DFT results

With r2SCAN, we obtain for calcium copper silicate (P4/ncc) (at 300 K) a median relaxation time of heat-carrying phonons along the highest-κ direction of 1.5 ps.
Calculations on Rb$_{2}$MoO$_{3}$(SeO$_{3}$) (Pnma) (at 300 K) with r2SCAN yield a median relaxation time of heat-carrying phonons along the lowest-κ direction of 5.3 ps.
With r²SCAN+U, we obtain for CaCoSi$_{4}$O$_{10}$ (Ccce) (at 300 K) a median relaxation time of heat-carrying phonons along the highest-κ direction of 0.84 ps.
With r²SCAN+U, we obtain for barium vanadium oxide (BaV$_{3}$O$_{8}$) (P2$_{1}$/m) (at 300 K) a median relaxation time of heat-carrying phonons along the highest-κ direction of 0.68 ps.
With r2SCAN, we obtain for Ti$_{2}$O(PO$_{4}$)$_{2}$ (P$\bar{1}$) (at 300 K) a median relaxation time of heat-carrying phonons along the highest-κ direction of 5.9 ps.
With r²SCAN+U, we obtain for CsV(SO$_{4}$)$_{2}$ (P$\bar{3}$) (at 600 K) a median relaxation time of heat-carrying phonons along the lowest-κ direction of 2.0 ps.
With r2SCAN, we obtain for AgH$_{3}$C$_{5}$O$_{3}$S (P$\bar{1}$) (at 300 K) a median relaxation time of heat-carrying phonons along the highest-κ direction of 8.8 ps.